Calculated properties

Ge2 Hf1 Ta1 V2 (P4mm); r²SCAN; lattice parameter a 3.628 angstrom; unit-cell parameter c 7.172 angstrom
Ga8Se3S5 (P1), Cl substituting for Se (site 1 of 3), 1 in 6; r2SCAN+D3(BJ); lattice parameter a 3.639 angstrom; b-axis lattice constant 6.300 angstrom; unit-cell parameter c 16.21 angstrom; doped-site bond distance d_avg, averaged over the 3 nearest neighbours 2.630 angstrom; relative change in mean atomic volume -0.341 %
ordered Hf0.25Ti0.75O2 (C222); r²SCAN; lattice parameter a 5.415 angstrom; b-axis lattice constant 9.851 angstrom; unit-cell parameter c 5.422 angstrom
Pd1 Si1 Ti1 (P-62m); r²SCAN; lattice parameter a 6.411 angstrom; unit-cell parameter c 3.730 angstrom
Al2 Hf1 Ti2 (P4/mbm); r²SCAN; lattice parameter a 7.407 angstrom; unit-cell parameter c 3.203 angstrom; mass per unit volume 6.202 g/cc; avg. NN distance rNN 2.677 angstrom; shortest interatomic distance d_min 2.567 angstrom
C4 Si3 Ta1 (P3m1); PBEsol; lattice parameter a 3.146 angstrom; unit-cell parameter c 10.55 angstrom
wurtzite-derived Mg2PN3, Mn_Mg, site fraction 1/16; HSE06; lattice parameter a 9.712 angstrom; b-axis lattice constant 5.647 angstrom; unit-cell parameter c 4.717 angstrom; doped-site bond distance d_avg, averaged over the 4 nearest neighbours 2.129 angstrom; relative change in mean atomic volume 0.312 %
Al8 Ca1 Ni4 (C2/m); r²SCAN; lattice parameter a 9.936 angstrom; b-axis lattice constant 8.558 angstrom; unit-cell parameter c 5.049 angstrom
S3 Ti1 (P21/m), Al_Ti, site fraction 1/8; r2SCAN+D3(BJ); lattice parameter a 4.972 angstrom; b-axis lattice constant 3.424 angstrom; unit-cell parameter c 8.850 angstrom; doped-site bond distance d_avg, averaged over the 8 nearest neighbours 2.617 angstrom; relative change in mean atomic volume 1.642 %
Al1 Ba1 Pd2 (Pmmn); r²SCAN; lattice parameter a 4.347 angstrom; b-axis lattice constant 6.989 angstrom; unit-cell parameter c 6.294 angstrom; mass per unit volume 6.551 g/cc; avg. NN distance rNN 2.763 angstrom; shortest interatomic distance d_min 2.567 angstrom
Cd3ZnSeTe3 (Pmm2), Sb substituting for Te (next to 3 Cd and 1 Zn), 1 in 12; r²SCAN; lattice parameter a 4.444 angstrom; b-axis lattice constant 8.928 angstrom; unit-cell parameter c 6.406 angstrom; doped-site bond distance d_avg, averaged over the 4 nearest neighbours 2.713 angstrom; relative change in mean atomic volume -0.237 %
Ir3 Y5 (P63/mcm), Ca_Y (14-fold site), site fraction 1/20; r²SCAN; lattice parameter a 8.313 angstrom; unit-cell parameter c 6.251 angstrom; doped-site bond distance d_avg, averaged over the 14 nearest neighbours 3.252 angstrom; relative change in mean atomic volume 0.032 %
O6 Ti2 W1 (C222), Nb_W, site fraction 1/4; r²SCAN; lattice parameter a 5.740 angstrom; b-axis lattice constant 10.10 angstrom; unit-cell parameter c 6.494 angstrom; doped-site bond distance d_avg, averaged over the 4 nearest neighbours 1.859 angstrom; relative change in mean atomic volume 0.210 %
Po1 Se3 (Im-3m), In_Po, site fraction 1/16; r²SCAN (remark: doubtful: the cells may differ in a second way, such as a distortion that only some of them made, so their differences needn't come from the stated change); lattice parameter a 5.930 angstrom; doped-site bond distance d_avg, averaged over the 6 nearest neighbours 2.796 angstrom; relative change in mean atomic volume 0.680 %
Co1 Fe1 Ga1 Ni1 (I-4m2), Au_Co, site fraction 1/8; PBEsol; lattice parameter a 3.707 angstrom; unit-cell parameter c 6.695 angstrom; doped-site bond distance d_avg, averaged over the 12 nearest neighbours 2.613 angstrom; relative change in mean atomic volume 2.362 %
D022 NbAl3, Pb_Nb, site fraction 1/9; r²SCAN; lattice parameter a 3.884 angstrom; unit-cell parameter c 8.610 angstrom; doped-site bond distance d_avg, averaged over the 12 nearest neighbours 2.953 angstrom; relative change in mean atomic volume 3.027 %